First-principles data

| crystal | system | theory | remark | result |
|---|---|---|---|---|
| amorphous In-Ga-Zn-O (In:Ga:Zn = 1:4:1) | O atom (bonded to 3 Ga; 3.28 Å from the defect) at an O vacancy (charge +2; the missing O was bonded to 3 In and 1 Ga; nearest metals In at 2.4 Å, In at 2.5 Å, In at 2.5 Å, Ga at 2.5 Å and Ga at 3.2 Å) | HSE06 on r2SCAN geometries | such values missed their lab check; a learned potential made the glass; includes a lasting rearrangement of the glass | quadrupole coupling C_Q of ¹⁷O 3.32 MHz |
| amorphous Ga-Zn oxide (Ga:Zn = 2:1) | O atom (bonded to 2 Ga and 1 Zn; 3.89 Å from the defect) at an O vacancy (charge 0; the missing O was bonded to 2 Ga and 1 Zn; nearest metals Ga at 1.5 Å, Ga at 1.7 Å, Zn at 2.6 Å, Zn at 3.2 Å and Ga at 3.6 Å) | HSE06 on r2SCAN geometries | such values missed their lab check; a learned potential made the glass | quadrupole coupling C_Q of ¹⁷O 5.40 MHz |
| amorphous In-Ga-Zn-O (In:Ga:Zn = 1:1:2) | O atom (bonded to 3 In and 1 Zn; 3.96 Å from the defect) at an O vacancy with one H 3.7 Å away (charge -1; as H on metal; the missing O was bonded to 2 Ga and 1 Zn; the metals nearest to the vacant site are Zn at 1.4 Å, In at 1.9 Å, Zn at 2.3 Å, Ga at 3.0 Å and Zn at 3.3 Å) | LAK on r2SCAN geometries | such values missed their lab check; a learned potential made the glass; metals trap two of the electrons, and in HSE06 such forms are almost never as stable as charge +1 | quadrupole coupling C_Q of ¹⁷O -1.67 MHz |
| amorphous In-Ga-Zn-O (In:Ga:Zn = 2:3:1) | O atom (bonded to 1 In and 2 Ga; 3.19 Å from the defect) at interstitial H (charge +1; as a hydroxyl; nearest metals Ga at 2.5 Å, In at 2.6 Å, In at 2.8 Å, In at 2.8 Å and In at 3.1 Å) | HSE06 on r2SCAN geometries | such values missed their lab check; a learned potential made the glass | quadrupole coupling C_Q of ¹⁷O 5.16 MHz |
| a-InGaO (In:Ga = 1:1) | O atom (bonded to 2 In and 1 Ga; 3.15 Å from the defect) at interstitial H (charge -1; as a hydroxyl; nearest metals Ga at 2.6 Å, In at 2.6 Å, In at 2.6 Å, Ga at 3.1 Å and In at 3.2 Å) | LAK on r2SCAN geometries | such values missed their lab check; a learned potential made the glass; it may ionize in a larger cell; metals trap two of the electrons, and in HSE06 such forms are almost never as stable as charge +1; includes a lasting rearrangement of the glass | quadrupole coupling C_Q of ¹⁷O 3.00 MHz |
| a-GaZnO (Ga:Zn = 5:1) | O atom (bonded to 3 Ga at 1.85 to 2.05 Å), defect-free, quenched sample 5 | HSE06 on r2SCAN geometries | such values missed their lab check; a learned potential made the glass | quadrupole coupling C_Q of ¹⁷O 5.94 MHz |
| amorphous In-Ga-Zn-O (In:Ga:Zn = 1:3:6) | O atom (bonded to 1 In, 1 Ga and 2 Zn; 3.56 Å from the defect) at interstitial H (charge +1; as a hydroxyl; nearest metals Ga at 2.4 Å, Ga at 2.5 Å, Zn at 2.8 Å, In at 3.4 Å and Zn at 3.5 Å) | DFT-r2SCAN | such values missed their lab check; a learned potential made the glass; the sign means little, as η is near 1 | quadrupole coupling C_Q of ¹⁷O 3.18 MHz; field-gradient asymmetry η 0.98 |
| a-InZnO (In:Zn = 1:1) | O atom (bonded to 1 In and 3 Zn at 1.90 to 2.13 Å), defect-free, quenched sample 7 | DFT-r2SCAN | such values missed their lab check; a learned potential made the glass; the sign means little, as η is near 1 | quadrupole coupling C_Q of ¹⁷O -1.01 MHz; field-gradient asymmetry η 0.92 |
| a-InZnO (In:Zn = 2:1) | O atom (bonded to 3 In; 3.07 Å from the defect) at an O vacancy holding one H (charge -1; as H on metal; the missing O was bonded to 3 In; nearest metals In at 1.8 Å, In at 2.1 Å, In at 2.7 Å, In at 3.5 Å and In at 3.6 Å) | DFT-r2SCAN | such values missed their lab check; a learned potential made the glass; it may ionize in a larger cell; metals trap two of the electrons, and in HSE06 such forms are almost never as stable as charge +1 | quadrupole coupling C_Q of ¹⁷O 5.26 MHz; field-gradient asymmetry η 0.51 |
| amorphous In-Ga-Zn oxide (In:Ga:Zn = 2:1:3) | O atom (bonded to 2 In and 2 Zn; 3.16 Å from the defect) at interstitial H (charge -1; as a hydroxyl; nearest metals Zn at 2.4 Å, Ga at 2.4 Å, Zn at 2.4 Å, Zn at 2.7 Å and Ga at 3.1 Å) | LAK on r2SCAN geometries | such values missed their lab check; a learned potential made the glass; it may ionize in a larger cell; metals trap two of the electrons, and in HSE06 such forms are almost never as stable as charge +1 | quadrupole coupling C_Q of ¹⁷O 1.38 MHz |
| amorphous Ga-Zn oxide (Ga:Zn = 1:1) | O atom (bonded to 3 Ga; 3.62 Å from the defect) at interstitial H (charge +1; as a hydroxyl; nearest metals Ga at 2.4 Å, Zn at 2.4 Å, Ga at 3.0 Å, Zn at 3.1 Å and Zn at 3.5 Å) | LAK on r2SCAN geometries | such values missed their lab check; a learned potential made the glass | quadrupole coupling C_Q of ¹⁷O 3.91 MHz |
| amorphous In-Ga-Zn oxide (In:Ga:Zn = 1:2:1) | O atom (bonded to 2 Ga and 1 Zn; 3.31 Å from the defect) at an O vacancy (charge 0; the missing O was bonded to 1 In and 2 Ga; nearest metals Ga at 1.4 Å, Ga at 1.5 Å, In at 3.3 Å, In at 3.4 Å and Ga at 3.5 Å) | HSE06 on r2SCAN geometries | such values missed their lab check; a learned potential made the glass; includes a lasting rearrangement of the glass | quadrupole coupling C_Q of ¹⁷O 4.29 MHz |
| amorphous In-Ga-Zn-O (In:Ga:Zn = 2:1:2) | O atom (bonded to 2 In and 1 Zn; 2.79 Å from the defect) at an O vacancy with one H 2.1 Å away (charge -1; as H on metal; the missing O was bonded to 3 In and 1 Zn; the metals nearest to the vacant site are Zn at 1.7 Å, In at 1.7 Å, In at 2.1 Å, In at 2.6 Å and Zn at 3.6 Å) | LAK on r2SCAN geometries | such values missed their lab check; a learned potential made the glass; it may ionize in a larger cell; metals trap two of the electrons, and in HSE06 such forms are almost never as stable as charge +1 | quadrupole coupling C_Q of ¹⁷O 2.58 MHz |
| amorphous In-Ga-Zn-O (In:Ga:Zn = 10:1:1) | O atom (bonded to 3 In and 1 Zn; 3.91 Å from the defect) at interstitial H (charge -1; as H on metal; nearest metals In at 1.9 Å, In at 2.1 Å, Ga at 2.3 Å, Ga at 2.6 Å and In at 2.8 Å) | DFT-r2SCAN | such values missed their lab check; a learned potential made the glass; usually not the lowest form at this charge | quadrupole coupling C_Q of ¹⁷O -2.59 MHz; field-gradient asymmetry η 0.79 |
| amorphous In-Ga-Zn-O (In:Ga:Zn = 5:1:6) | O atom (bonded to 1 In, 1 Ga and 2 Zn at 1.85 to 2.14 Å), defect-free, quenched sample 7 | DFT-r2SCAN | such values missed their lab check; a learned potential made the glass; the sign means little, as η is near 1 | quadrupole coupling C_Q of ¹⁷O -1.64 MHz; field-gradient asymmetry η 0.99 |
| a-InZnO (In:Zn = 1:2) | O atom (bonded to 1 In and 3 Zn at 1.89 to 2.12 Å), defect-free, quenched sample 7 | DFT-r2SCAN | such values missed their lab check; a learned potential made the glass | quadrupole coupling C_Q of ¹⁷O -1.00 MHz; field-gradient asymmetry η 0.74 |